bixbyite In2O3 [Ia-3], Te on O's site, net spin 1 μB at charge +1 and 0 μB at charge 0 by HSE06 (remark: one charge is never the lowest (negative U); such energies were too low in their lab check) → vertical electron photoionization energy of the defect in charge state 0 1.55 eV
baddeleyite (ZrO₂), Ir-on-Zr substitution (Ir(Zr)), net spin 0 μB at charge -1 and 1 μB at charge -2 by DD-r2SCAN (remark: a lower electronic state was found; one charge is never the lowest (negative U); such values missed their lab check) → vertical electron photoionization energy of the defect in charge state -2 4.39 eV
monoclinic HfO2 [P21/c], Si on Hf's site next to a vacancy of O, on the O site with 3 Hf neighbours at a mean 2.08 Å, net spin 0 μB at charge -2 and 1 μB at charge -3, in a metastable form at charge -2 by r2SCAN (remark: it has rearranged away from the named sites; one charge is never the lowest (negative U); such energies were too low in their lab check) → vertical electron photoionization energy of the defect in charge state -3 1.60 eV
β-Ga₂O₃, S-vacancy pair (S(O)–Va(Ga)), on the Ga site with 4 O neighbours at a mean 1.84 Å and the O site with 3 Ga neighbours at a mean 1.87 Å, net spin 1 μB at charge +2 and 0 μB at charge +1, in a metastable form at charge +1 by HISS (remark: it has rearranged away from the named sites; one charge is never the lowest (negative U); the same atoms are lower as another defect; such values missed their lab check) → vertical electron photoionization energy of the defect in charge state +1 3.46 eV